Crystal; Symmetry; Method; Result
Hf₂Ni₃Al; P6₃/mmc; r2SCAN; "DOS at the Fermi level (SOC included) 0.80 per eV per atom; cohesion energy calculated with SO coupling 5.44 eV/atom"
Rh2AuSn; Fm-3m; r2SCAN; DOS at the Fermi level (SOC included) 0.28 per eV per atom
Ca₅Pt₂Ag₂; Cmce; r2SCAN; DOS at the Fermi level (SOC included) 0.51 per eV per atom
Ta₈Ru; I4/mmm; r2SCAN; "DOS at the Fermi level (SOC included) 0.95 per eV per atom; cohesion energy calculated with SO coupling 7.51 eV/atom"